Ni_i in amorphous GeS2, most stable site in each amorphous cell, cell-averaged by r2SCAN+rVV10 on r2SCAN geometries (remark: not checked against measurements; a learned potential made the glass; the guest binds to a flaw of the glass in some cells) -> ε(1−/0) − Ev 1.23 eV